First-principles data

Q: What does r²SCAN (VASP) give for S substituting for P at the (111) coherent twin boundary in GaP (space group F4̄3m) (rotation twin, charge state +1, relative to the same bulk site on the lower-energy side of the polar boundary) (remark: not checked against measurements; uncertain by about 0.005 eV from the potential step across the fault)?
A: The E_site at d = 1.2 Å from the fault center (cation-face side, hexagonal layer) is -0.020 eV, the segregation energy E_seg (negative if favorable) in locally cubic stacking, 2.0 Å from the fault center on the anion-face side is 0.001 eV, the segregation energy in a cubic-stacked layer 4.3 Å from the fault centre towards the cation face is 0.005 eV, the segregation energy E_seg (negative if favorable) in locally cubic stacking, 5.1 Å from the fault center on the anion-face side is -0.001 eV and the segregation energy in a cubic-stacked layer 7.5 Å from the fault centre towards the cation face is 0.002 eV.

Q: What does r²SCAN (VASP) give for Mg_Ga at the (110) APB in GaSb (space group F4̄3m) (net charge -1, measured from its energy on the bulk site) (remark: not checked against measurements)?
A: The segregation energy at a site with 1 gallium and 3 antimony neighbours, 1.0 Å from the fault centre is 0.466 eV, the E_seg (3.3 Å from the fault midplane, coordinated by 4 Sb) is -0.030 eV and the E_seg (5.4 Å from the fault midplane, coordinated by 4 Sb) is 0.010 eV.

Q: What does PBEsol on rescaled r²SCAN geometries (VASP) give for Cd_Al at the (111) intrinsic stacking fault in AlN (space group F4̄3m) (q = -1, with respect to the same defect in the bulk on the polar fault's low-energy side) (remark: not checked against measurements; uncertain by about 0.02 eV from the potential step across the fault)?
A: The E_site at d = 0.3 Å from the fault center (cation-face side, hexagonal layer) is 0.475 eV, the site energy E_site in hexagonal (ABA) stacking at a distance of 2.2 Å from the central plane of the fault in the anion-face direction is 0.136 eV and the segregation energy E_seg (negative if favorable) in locally cubic stacking, 4.7 Å from the fault center on the anion-face side is -0.022 eV.

Q: What does PBEsol on rescaled r²SCAN geometries (VASP) give for Sc_Ga at the (110) APB in GaAs (space group F4̄3m) (after in-plane rigid-body translation from the ideal structure, charge state 0, relative to the same site in the bulk) (remark: not checked against measurements; the reference site may not be converged)?
A: The segregation energy at a site with 1 gallium and 3 arsenic neighbours, 0.9 Å from the fault centre is 0.708 eV and the E_seg (3.0 Å from the fault midplane, coordinated by 4 As) is -0.100 eV.

Task: estimate the r²SCAN (VASP) result for B_Ge at the (111) intrinsic stacking fault in Ge (space group Fd3̄m) (net charge -1, measured from its energy on the bulk site) (remark: not checked against measurements).
Answer: E_site at d = 0.4 Å from the fault center (hexagonal layer) 0.086 eV, E_site at d = 2.9 Å from the fault center (hexagonal layer) 0.074 eV, E_site at d = 3.7 Å from the fault center (cubic layer) 0.018 eV and E_site at d = 10.3 Å from the fault center (cubic layer) 0.000 eV

Task: estimate the HSE06 on r²SCAN geometries (VASP) result for Sc substituting for Si at the (111) coherent twin boundary in Si (space group Fd3̄m) (net charge -1, measured from its energy on the bulk site) (remark: not checked against measurements; a lower structure may be missing).
Answer: E_site at d = 1.2 Å from the fault center (hexagonal layer) -0.043 eV and E_site at d = 2.0 Å from the fault center (cubic layer) -0.041 eV

Task: estimate the RPBE on rescaled PBEsol geometries result for the gold impurity atom on the (111) facet of Ni (space group Fm3̄m) (referenced to gold replacing a surface-layer nickel atom in the middle of the terrace, one solute per 7.3 Å of step, on unreconstructed vicinal (332) with terraces of width 11.3 Å and close-packed B steps exposing triangular microfacets) (remark: not checked against measurements).
Answer: relative energy of the solute on a step-edge Ni lattice site -0.24 eV, E_site (solute replacing top-layer Ni at the step foot) 0.56 eV, E_site (solute adatom attached to the step, μ_Ni = E_bulk per atom) -0.08 eV and site energy of the solute adsorbed on the terrace, with a bulk reservoir for the extra nickel atom 0.36 eV

Task: estimate the r²SCAN (VASP) result for Te on Al's site at the coherent twin boundary on (111) in Al (space group Fm-3m) (relative to its site in the bulk) (remark: not checked against measurements).
Answer: E_site at d = 0.0 Å from the fault center (hexagonal layer) -0.129 eV, E_site at d = 2.3 Å from the fault center (cubic layer) -0.039 eV, E_site at d = 4.6 Å from the fault center (cubic layer) -0.020 eV and E_site at d = 6.9 Å from the fault center (cubic layer) -0.014 eV

Task: estimate the HSE06 on r²SCAN geometries (VASP) result for Ga on C's site at the intrinsic stacking fault on (111) in C (space group Fd-3m) (charge -1, relative to its site in the bulk) (remark: not checked against measurements).
Answer: E_site at d = 0.3 Å from the fault center (hexagonal layer) -0.595 eV and E_site at d = 1.8 Å from the fault center (hexagonal layer) -0.271 eV

Q: What does r²SCAN (VASP) give for Te on P's site at the intrinsic stacking fault on (111) in InP (space group F-43m) (charge +1, relative to its site in the bulk on the polar fault's lower-energy side) (remark: not checked against measurements; uncertain by about 0.005 eV from the potential step across the fault)?
A: The site energy E_site in hexagonal (ABA) stacking at a distance of 0.4 Å from the central plane of the fault in the anion-face direction is 0.005 eV, the E_site at d = 3.0 Å from the fault center (cation-face side, hexagonal layer) is -0.009 eV, the segregation energy E_seg (negative if favorable) in locally cubic stacking, 3.9 Å from the fault center on the anion-face side is 0.027 eV and the segregation energy E_seg (negative if favorable) in locally cubic stacking, 10.7 Å from the fault center on the anion-face side is 0.032 eV.

Task: estimate the r²SCAN+rVV10 on rescaled PBEsol geometries result for the indium impurity atom on the (110) facet of Mo (space group Im3̄m) (unreconstructed vicinal (5 4 1̄) surface, steps along [11̄1], terrace width 11.5 Å, one In per 8.1 Å of step length, relative to In substituting for a surface-layer Mo atom at the terrace center) (remark: not checked against measurements).
Answer: relative energy of the solute on a step-edge Mo lattice site -0.14 eV, E_site (solute replacing top-layer Mo at the step foot) 1.28 eV, E_site (solute adatom attached to the step, μ_Mo = E_bulk per atom) -0.03 eV and site energy of the solute adsorbed on the terrace, with a bulk reservoir for the extra molybdenum atom 0.76 eV

Task: estimate the PBEsol on rescaled r²SCAN geometries (VASP) result for Ni on Al's site at the antiphase boundary on (111) in Al3Sc (space group Pm-3m) (with a shift of 1/2[1-10], relative to its site in the bulk) (remark: not checked against measurements).
Answer: segregation energy at a site with 8 aluminum and 4 scandium neighbours, 1.1 Å from the fault centre 0.277 eV and segregation energy at a site with 9 aluminum and 3 scandium neighbours, 1.1 Å from the fault centre 0.127 eV

Task: estimate the RPBE on rescaled r²SCAN geometries (VASP) result for interstitial B at the intrinsic stacking fault on (111) in Ag (space group Fm-3m) (relative to its lowest site in the bulk) (remark: not checked against measurements).
Answer: E_seg (0.0 Å from the fault midplane, coordinated by 6 Ag) -0.098 eV

Q: What does r²SCAN (VASP) give for Ge on Si's site at the stacking fault (4,1) on (0001) in SiC (space group P63mc) (4H polytype, Zhdanov numbers counted towards the Si face, charge 0, relative to its hexagonal site in the bulk) (remark: not checked against measurements)?
A: The segregation energy in a cubic-stacked layer 0.3 Å from the fault centre towards the cation face is 0.020 eV, the segregation energy E_seg (negative if favorable) in locally cubic stacking, 2.2 Å from the fault center on the anion-face side is 0.018 eV, the E_site at d = 2.8 Å from the fault center (cation-face side, hexagonal layer) is 0.001 eV, the segregation energy E_seg (negative if favorable) in locally cubic stacking, 4.7 Å from the fault center on the anion-face side is 0.031 eV and the segregation energy E_seg (negative if favorable) in locally cubic stacking, 9.8 Å from the fault center on the anion-face side is 0.034 eV.

Q: What does HSE06 on r²SCAN geometries (VASP) give for Se_Sb at the (111) intrinsic stacking fault in InSb (space group F4̄3m) (q = +1, with respect to the same defect in the bulk on the polar fault's low-energy side) (remark: not checked against measurements; uncertain by about 0.005 eV from the potential step across the fault)?
A: The site energy E_site in hexagonal (ABA) stacking at a distance of 0.5 Å from the central plane of the fault in the anion-face direction is -0.016 eV and the E_site at d = 3.3 Å from the fault center (cation-face side, hexagonal layer) is -0.008 eV.

Q: What does PBEsol on rescaled r²SCAN geometries (VASP) give for Ge on Ru's site at the intrinsic stacking fault on (111) in Ru (space group Fm-3m) (relative to its site in the bulk) (remark: not checked against measurements; the reference site may not be converged)?
A: The E_site at d = 1.1 Å from the fault center (hexagonal layer) is 0.433 eV, the E_site at d = 3.2 Å from the fault center (cubic layer) is 0.143 eV and the E_site at d = 5.4 Å from the fault center (cubic layer) is -0.056 eV.

Task: estimate the HSE06 on r²SCAN geometries (VASP) result for Sn substituting for As at the (111) coherent twin boundary in BAs (space group F4̄3m) (rotation twin, charge state -1, relative to the same bulk site on the lower-energy side of the polar boundary) (remark: not checked against measurements; uncertain by about 0.005 eV from the potential step across the fault).
Answer: E_site at d = 1.1 Å from the fault center (cation-face side, hexagonal layer) -0.085 eV and segregation energy E_seg (negative if favorable) in locally cubic stacking, 1.7 Å from the fault center on the anion-face side -0.010 eV

Task: estimate the RPBE on rescaled r²SCAN geometries (VASP) result for Sb_Au at the (111) intrinsic stacking fault in Au (space group Fm3̄m) (with respect to the same site in the bulk) (remark: not checked against measurements).
Answer: E_site at d = 1.2 Å from the fault center (hexagonal layer) -0.088 eV and E_site at d = 3.6 Å from the fault center (cubic layer) -0.043 eV

Q: What does r²SCAN (VASP) give for Cd_In at the (111) intrinsic stacking fault in InAs (space group F4̄3m) (q = -1, with respect to the same defect in the bulk on the polar fault's low-energy side) (remark: not checked against measurements; uncertain by about 0.005 eV from the potential step across the fault)?
A: The E_site at d = 0.4 Å from the fault center (cation-face side, hexagonal layer) is 0.022 eV, the site energy E_site in hexagonal (ABA) stacking at a distance of 3.1 Å from the central plane of the fault in the anion-face direction is 0.003 eV, the segregation energy in a cubic-stacked layer 4.0 Å from the fault centre towards the cation face is 0.034 eV and the segregation energy in a cubic-stacked layer 11.1 Å from the fault centre towards the cation face is 0.028 eV.

Q: What does r²SCAN (VASP) give for Sb on P's site at the intrinsic stacking fault on (111) in AlP (space group F-43m) (charge 0, relative to its site in the bulk) (remark: not checked against measurements)?
A: The site energy E_site in hexagonal (ABA) stacking at a distance of 0.4 Å from the central plane of the fault in the anion-face direction is -0.023 eV, the E_site at d = 2.8 Å from the fault center (cation-face side, hexagonal layer) is -0.016 eV, the segregation energy E_seg (negative if favorable) in locally cubic stacking, 3.6 Å from the fault center on the anion-face side is -0.010 eV, the segregation energy in a cubic-stacked layer 5.9 Å from the fault centre towards the cation face is -0.003 eV and the segregation energy E_seg (negative if favorable) in locally cubic stacking, 9.9 Å from the fault center on the anion-face side is 0.000 eV.